Task: estimate the PBEsol result for LaRhPb3 (#107).
Answer: volume 26.9 Å³/atom

Q: What does r2SCAN+rVV10 give for ZnCd3Hg2Se4Te2 (Cm)?
A: The volume is 29.4 Å³/atom.

Q: What does r2SCAN give for PbLaKSeTe2 (#63)?
A: The volume is 38.2 Å³/atom.

Q: What does LDA give for Al4P3N (#215)?
A: The volume is 17.0 Å³/atom.